Simulation summary

Within ωB97M-V/SMD//B3LYP-D4, the second intermediate in the aqueous cleavage of the Si-N bond of Si(OH)3-NHSi(OH)3 (a cluster model of silicon nitride) by F⁻ (3 further explicit waters, etchant at 1 mol/L, associative path; at this point: adduct) is found to have a bond order (Wiberg) of the Si–N linkage to the departing fragment of 0.40, an IAO net charge q(Si) of the central atom of 1.90 e, an intrinsic atomic orbital (IAO) charge of the departing nitrogen of -0.97 e and a new-bond Si–F Wiberg index of 0.51.
Within LAK on r²SCAN geometries, a Zn atom (bonded to 4 O; 2.47 Å from the defect) at interstitial H (charge +1; as a hydroxyl; nearest metals Zn at 2.4 Å, Zn at 2.5 Å, In at 2.7 Å, Ga at 3.5 Å and In at 3.6 Å) in underdense amorphous InGaZnO4 of density 5.24 g/cm³ (remark: such values missed their lab check; a learned potential made the glass) is found to have a C_Q(⁶⁷Zn) of 20.2 MHz.
Within PBE0-D3(BJ)//ωB97X-D3(BJ), the Ga⁻ + SiH3 channel in DEA to Ga(SiH3) in the gas phase (remark: not checked against measurements; an atom's spin-orbit lowering may be too small) is found to have a thermochemical threshold at 0 K of 1.91 eV.
A N atom occupying a C lattice site paired with an As atom occupying a Si lattice site in 4H-SiC (4H polytype, charge +1, spin 1/2, on the hexagonal site of C and the quasi-cubic site of Si, about Cs symmetry, nucleus: Si with 4 C at 1.86 to 1.89 Å, 3.02 Å from the atom with the most spin, mean of 2 alike) was studied in DD-PBE0 on HSE06 geometries (remark: the isotropic part lacks core polarization), where its Si-29 contact hyperfine constant equals -30.2 MHz and its axial component b of the ²⁹Si hyperfine tensor (A∥ = a + 2b) equals -1.99 MHz.
Within r²SCAN on r²SCAN+rVV10 geometries, the adsorbed product of the step O-Hf(NEtMe)3* + tBuOH → O-Hf(NEtMe)2(OtBu)* + HNEtMe (earlier: Hf(NEtMe)4 binds at O-H and loses NEtMe as HNEtMe) on α-cristobalite SiO2(101) slab with single (Q3) silanols at a coverage of 4.9 nm⁻² (areal coverage of 0.61 per square nanometer) (remark: the product may have lower forms) is found to have a ΔE_vac (adsorbate-covered minus adsorbate-free surface) of -0.42 eV.
Within rev-vdW-DF2, Al(CH3CH(CH2)CH3)(Cp)* decomposition to Al(Cp)* and CH3CH(CH2)CH3* on CoAl(110) (Al/Co-terminated) (remark: this method missed its lab check; the program warned about an electronic state; a much lower path may exist) is found to have an activation barrier relative to the adsorbed reactant of 1.54 eV.
Within r2SCAN, the O atom (of those within 4 Å) whose 1s level changes most at an O vacancy holding one H (charge +1) in amorphous gallium-zinc oxide (1:5 Ga:Zn) (remark: such values missed their lab check; a learned potential made the glass; some sites include a lasting rearrangement of the glass) is found to have a ¹⁷O C_Q magnitude (mean of 6 sites) of 4.05 MHz, a smallest magnitude of C_Q = e²qQ/h for ¹⁷O among 6 sites of 2.00 MHz, a largest absolute ¹⁷O NQCC (C_Q) of 6 oxygen sites of 6.14 MHz and a 1σ spread in the magnitude of C_Q(¹⁷O) across 6 sites of 1.71 MHz.
Within ωB97M-V//ωB97X-D3(BJ), the dissociation of gaseous SnCl2(OH)2 into SnCl2(OH) and OH (remark: not checked against measurements) is found to have a bond dissociation energy at 0 K of 3.64 eV.
Within HSE06 ΔSCF, an O atom (bonded to 1 Si at 1.65 Å and 2 Hf at 2.11 to 2.27 Å; 2.4 Å from the defect's centre; 0.1 Å into the amorphous SiO2 from the interface) at an O vacancy (charge 0; 0.5 Å into the monoclinic HfO2 from the interface) in a stack of monoclinic-phase (001) HfO2 on top of a-SiO2 (remark: atoms' shifts narrowly missed their lab check; one small model of the interface) is found to have an O 1s chemical shift relative to the same atom in the absence of the defect of 0.03 eV.
An ordered monolayer of the thiol C18H38S (R-SH → RS* + ½ H2, R = octadecyl) on (111) face of bare copper (molecules packed at 5.21 per nm², 2 to a cell) was studied in BEEF-vdW on rev-vdW-DF2 geometries (remark: this kind of calculation missed its lab check; without the metal adatoms that real thiolates bind; such changes were mostly too negative), where its work function difference (coated minus uncoated) equals -1.28 eV.
Within RPBE//rev-vdW-DF2, CH3C(CH)OH(ads) → CH3C(C)OH(ads) + H(ads) on the Ru(0001) surface (remark: not checked against measurements) is found to have a ΔE_rxn (species adsorbed separately) of -0.64 eV.
Within a collision-limit estimate on r²SCAN-D4//PBE0-D3(BJ), the gas-phase reaction SiMe3(NC4H8) → SiMe3 + NC4H8 (NC4H8: pyrrolidino) (remark: not checked against measurements) is found to have an upper-limit estimate of log10(k∞ / s⁻¹) at T = 200 °C of -19.6, an upper-limit estimate of log10(k∞ / s⁻¹) at T = 300 °C of -12.7 and an upper-limit estimate of log10(k∞ / s⁻¹) at T = 400 °C of -7.9.
A Na interstitial in Si2ON2 in Cmc2_1, no. 36 was studied in r2SCAN, where its Bader charge on Na for defect charge state q = +1 equals 0.87 e.
Within RPBE-D3//r²SCAN+rVV10, Si(100)-(2×1) with one NH2 and one H on each dimer (NH2 all on the same side of the row) and adsorbed H2S (intact molecule, surface coverage 0.85 nm^-2) (remark: not checked against measurements) is found to have an adsorption energy, defined as E(adsorbate/surface) − E(surface) − E(free adsorbate) of -0.35 eV.
the aqueous cleavage of the B-N bond of B(OH)2-NHB(NH2)2 (a cluster model of boron nitride) by H3PO4 (with 3 extra explicit water molecules and 1 M etchant, via an associative route) was studied in r²SCAN-D4/SMD//B3LYP-D4 (remark: this method missed its lab check; the change with temperature is unreliable), where its log10 of the reaction rate per bond in 1/s from the Eyring equation at 80 °C with 1 M etchant equals 6.3 and its log10 of the reaction rate per bond in 1/s from the Eyring equation at 160 °C with 1 M etchant equals 5.4.
Within rev-vdW-DF2, Au6 cluster adsorbed on monolayer WSe2 (minimum-energy configuration found, non-reacted with the surface) (remark: the same calculation in r2SCAN+rVV10 missed its lab check) is found to have an energy per atom to break the cluster up completely into isolated adatoms on the surface of 1.37 eV, an excess energy per atom relative to the bulk metal of 1.13 eV, an average binding energy per atom of the supported cluster, free-atom reference (positive = bound) of 2.24 eV, an E_frag (4 + 2 atoms, fragments adsorbed) of 1.58 eV and an E_frag (3 + 3 atoms, fragments adsorbed) of 2.54 eV.
the reaction MoCl4* → MoCl3* + Cl* on Mo(110) precovered with 10.7 O per nm² (1.12 nm² cell) was studied in harmonic transition-state theory on optB88-vdW//rev-vdW-DF2 (remark: the same calculation in rev-vdW-DF2 missed its lab check on clean surfaces' barriers; the layer has a lower arrangement that the search missed; may be too fast, as any rise to the separated fragments isn't counted), where its common logarithm of the reaction probability per surface collision from the gas phase at 300 °C, layer blocking not included equals 0.0.
Within r2SCAN, an In atom (bonded to 5 O; to 6 O without the defect; 2.43 Å from the defect) at an O vacancy holding one H (charge +1; as H on metal; the missing O was bonded to 3 In and 1 Zn; nearest metals In at 2.0 Å, In at 2.2 Å, Zn at 2.3 Å, In at 2.4 Å and Zn at 3.2 Å) in amorphous In-Ga-Zn-O (In:Ga:Zn = 4:1:1) (remark: not checked against measurements; a learned potential made the glass; without the cell's charged background, about 0.2 eV higher per unit of positive charge; with the core hole its sign may differ) is found to have a ΔEB(In 1s, initial state) with respect to the pristine-film In average of 0.14 eV and an In 1s binding energy shift in the initial-state approximation, relative to the same atom without the defect of 0.31 eV.
Within HISS, a single H trapped at an O vacancy in amorphous Ga–Zn–O with an Ga:Zn cation ratio of 2:1 (remark: a learned potential made the glass; not checked against measurements) is found to have a standard deviation among sites of the energy per H to fill the vacancy from gaseous H2, empty vacancy at q = 0, filled vacancy at q = +1, Fermi level at the conduction band edge of 0.41 eV and a standard deviation among sites of the energy per H to fill the vacancy from gaseous H2, empty vacancy at q = +2, filled vacancy at q = +1, Fermi level at the conduction band edge of 0.52 eV.
Within r²SCAN on HSE06 geometries, a N atom occupying an O lattice site in θ-Al2O3 (charge +2, spin 1/2, on the O site with 3 Al at a mean 1.83 Å, about C1 symmetry, nucleus: O with 1 N at 1.38 Å and 2 Al at 1.85 to 2.24 Å, 1.38 Å from the atom with the most spin) is found to have a ¹⁷O quadrupole coupling constant of -11.8 MHz and an atomic spin population (Voronoi partitioning) of 0.194 electrons.
Within r²SCAN+rVV10, the clean TiC(100) surface with an adsorbed Ir_6 cluster (most favorable stacked or standing-up configuration) is found to have a r_min(Ir-Ir) within the cluster of 2.43 Å, a minimum distance to surface C atoms of 1.91 Å, a qB(cluster) of -1.02 e, a total Hirshfeld spin moment of the cluster of 1.2 Bohr magnetons and a binding energy of the cluster to the surface, relative to the free cluster in the same frozen geometry (positive if bound) of 15.51 eV.
Within rev-vdW-DF2, CoH(PF3)3 adsorbed on Co/Si-terminated CoSi(100) precovered with 15.4 Si per nm² (1.56 nm² cell) (remark: this method missed its lab check on clean surfaces; the layer is metastable) is found to have an E_f (vs. Co(s), HF(g), PH3(g), H2(g)) of -7.25 eV and an adsorption energy difference from the bare surface (positive if weaker) of 0.48 eV.
the gas-phase reaction Al(N(CH3)2)2(MeCp) → AlH(N(CH3)2)2 + cyclo[C(CH2)CHCHCHCH] was studied in ωB97M-V//PBE0-D3(BJ) (remark: this method missed its lab check on main-group barriers; a bond opens before this saddle, over an unknown barrier), where its Eyring activation enthalpy at 298 K (single step) equals 213.7 kJ/mol.
WO(OH)(ads) → WO2(ads) + H(ads) on the W(110) surface was studied in r²SCAN+rVV10//rev-vdW-DF2 (remark: this method puts whole depositions too far uphill), where its ΔE_rxn (species adsorbed separately) equals -0.81 eV.